compound; space group; case; method; result
Pt2Cu5Ge; Pbam; (100) slab, 10.5 Å film; hybrid DFT (HSE06); work function 4.64 eV
BaMgN4; C2; -; DFT (PBEsol); near-Fermi-level density of states (DOS, window half-width ≈ 0.4 eV) 0.522 states/eV per atom
Zn5S2SeTe2; Cm; neutral vacant S site (Va_{S}) (site 1 of 2), 30-atom cell, from the pure elements; hybrid DFT (HSE06); ΔE_f 3.80 eV
SnGe8C; Cm; In replacing Ge (In_{Ge}) (site 4 of 8), 1 in 24; DFT (PBEsol); substitution energy 0.67 eV
BaZnTiSe4; P4/nbm; (100) slab, 4.1 Å film; hybrid DFT (HSE06); calculated E_g^dir 3.070 eV
CoSi; P21/c; Mn replacing Co (Mn_{Co}), 1 in 16; DFT (PBEsol); "near-Fermi-level density of states (DOS, window half-width ≈ 0.4 eV) 0.428 states/eV per atom; electron spin polarization in an energy window around E_F -5.40 %; total magnetic moment per cell 0.598 Bohr magnetons; largest local magnetic moment (spin contribution) 0.273 Bohr magnetons"
Nb3Te; Pm-3n; N substituting for Te, 1 in 8; r2SCAN+SOC; near-Fermi-level density of states (DOS, window half-width ≈ 0.4 eV) 0.515 states/eV per atom
HfZrSe4; P2/m; -; LDA+SOC; calculated energy gap 0.00 eV
Ge4Si5C3; P3m1; neutral vacant C site (Va_{C}) (site 2 of 3), 36-atom cell, from the pure elements; DFT (PBEsol); ΔE_f 1.09 eV
La4Ag3Sn; I4/mmm; Al replacing Sn (Al_{Sn}), 1 in 4; DFT (r2SCAN); near-Fermi-level density of states (DOS, window half-width ≈ 0.4 eV) 0.968 states/eV per atom
LaPtAs; P63/mmc; -; hybrid DFT (HSE06); near-Fermi-level density of states (DOS, window half-width ≈ 0.4 eV) 0.235 states/eV per atom
NiRu4; I4/mmm; -; PBEsol+DMFT; "largest screened d-shell local moment in the paramagnetic phase 0.159 Bohr magnetons; highest instantaneous on-site magnetic moment of the d electrons 1.589 Bohr magnetons; quasiparticle mass enhancement factor m*/m_b 1.327"